DFT results

Compound, System, Theory, Remark, Molecular adsorption energy (negative if bound) [eV]
amorphous HfO2 with 6.7 OH per nm², "HfCl4 adsorbed on a full inhibitor layer of 1-hexyne (bound by BuCCH + OH* → C6H9* + H2O; 5.0 per nm²), 1.19 nm² cell", r²SCAN+rVV10, not checked against measurements; one patch of a glass that a learned potential made, -0.47
bare TiN(100) surface, "tricarbonyl(1,3-cyclohexadiene)ruthenium adsorbed on a full inhibitor layer of 3-hexyne (bound by hexyne → C6H9* + ½ H2; 2.8 per nm²), less one molecule per cell,, 1.78 nm² surface unit cell", r²SCAN+rVV10, not checked against measurements, -0.93